## hexagonal TaVGe (P-62m, No. 189)
r2SCAN results
perceptual lightness L*: 80
CIE a*: -2
CIE b*: 2
C* value in CIELAB color space: 3

## hexagonal MgRuP (P-62m, No. 189)
r2SCAN results
perceptual lightness L*: 74
CIE a*: -6
CIE b*: 8
C* value in CIELAB color space: 10

## orthorhombic Mg6In5 (Cmmm, No. 65)
r2SCAN results
perceptual lightness L*: 92
CIE a*: -1
CIE b*: -1
C* value in CIELAB color space: 1

## rhombohedral LaPd4In2Sn (R-3m, No. 166)
r2SCAN results
perceptual lightness L*: 76
CIE a*: 5
CIE b*: 10
C* value in CIELAB color space: 11

## hexagonal Sc3CoRu2Ga3 (P-62m, No. 189)
r2SCAN results
perceptual lightness L*: 78
CIE a*: -1
CIE b*: 1
C* value in CIELAB color space: 2

## orthorhombic Ca2ZrRh3 (Cmmm, No. 65)
r2SCAN results
perceptual lightness L*: 75
CIE a*: 0.00
CIE b*: 12
C* value in CIELAB color space: 12

## famatinite-type Cu3AsSe4
r2SCAN results
perceptual lightness L*: 65
CIE a*: -1
CIE b*: -1
C* value in CIELAB color space: 2

## tetragonal MgIn5Ga2 (I4/mmm, No. 139)
r2SCAN results
perceptual lightness L*: 96
CIE a*: -1
CIE b*: -1
C* value in CIELAB color space: 1

## Ta6RhPt5 (Immm)
r2SCAN results
perceptual lightness L*: 82
CIE a*: -1
CIE b*: 4
C* value in CIELAB color space: 4

## monoclinic La3Pt4Cu2 (C2/m, No. 12)
r2SCAN results
perceptual lightness L*: 76
CIE a*: -4
CIE b*: -2
C* value in CIELAB color space: 4

## rhombohedral MgAu6Zn12 (R-3, No. 148)
r2SCAN results
perceptual lightness L*: 88
CIE a*: 0.00
CIE b*: 0.00
C* value in CIELAB color space: 0.00

## monoclinic Zr2RuSi2 (C2/m, No. 12)
r2SCAN results
perceptual lightness L*: 75
CIE a*: 1
CIE b*: 1
C* value in CIELAB color space: 1

## GdFeCoSi2 (I-4m2)
r2SCAN results
perceptual lightness L*: 70
CIE a*: 4
CIE b*: 1
C* value in CIELAB color space: 4

## Hf5N4 (R-3m)
r2SCAN results
perceptual lightness L*: 86
CIE a*: 0.00
CIE b*: 7
C* value in CIELAB color space: 7

## cubic UCo (I213, No. 199)
r2SCAN results
perceptual lightness L*: 84
CIE a*: 0.00
CIE b*: 0.00
C* value in CIELAB color space: 1

## YCoC2 (Amm2)
r2SCAN results
perceptual lightness L*: 65
CIE a*: 3
CIE b*: -6
C* value in CIELAB color space: 7

## cubic WMnRuAl (F-43m, No. 216)
r2SCAN results
perceptual lightness L*: 83
CIE a*: -2
CIE b*: -1
C* value in CIELAB color space: 2

## hexagonal Ti2Cu3Si (P63/mmc, No. 194)
r2SCAN results
perceptual lightness L*: 78
CIE a*: 2
CIE b*: -1
C* value in CIELAB color space: 2

## ScRuCuGa (F-43m)
r2SCAN results
perceptual lightness L*: 72
CIE a*: -2
CIE b*: -4
C* value in CIELAB color space: 4

## CoRhAl2 (P4/mmm)
r2SCAN results
perceptual lightness L*: 76
CIE a*: -1
CIE b*: 3
C* value in CIELAB color space: 3

## hexagonal HfZrAs2 (P63mc, No. 186)
r2SCAN results
perceptual lightness L*: 75
CIE a*: 3
CIE b*: 11
C* value in CIELAB color space: 11

## ScTiPdPt (F-43m)
r2SCAN results
perceptual lightness L*: 72
CIE a*: 9
CIE b*: 26
C* value in CIELAB color space: 27

## tetragonal Sr2SnBi4 (I4/mmm, No. 139)
r²SCAN+rVV10 results
perceptual lightness L*: 90
CIE a*: -2
CIE b*: 8
C* value in CIELAB color space: 8

## orthorhombic LaPtGa2 (Cmcm, No. 63)
r2SCAN results
perceptual lightness L*: 73
CIE a*: 0.00
CIE b*: -2
C* value in CIELAB color space: 2